Computed values

formula	space group	system	theory	remark	result
4H-SiC	-	Mg_Si-Hᵢ complex, at a cubic (k) Si lattice site, total spin moment 1 μB in the 0 charge state and 0 μB in the -1 charge state	DD-r2SCAN	such barriers missed their lab check, and real ones can be far lower	Marcus barrier for valence-band hole capture by the -1 charge state 0.14 eV
α-Al₂O₃	R3̄c	Hg_Al, spin state with total moment 1 μB for defect charge +2 and 2 μB for defect charge +1	r2SCAN	one charge would lose its carrier to a band; from an extrapolated curve; such barriers missed their lab check, and real ones can be far lower	Marcus barrier for valence-band hole capture by the +1 charge state 0.24 eV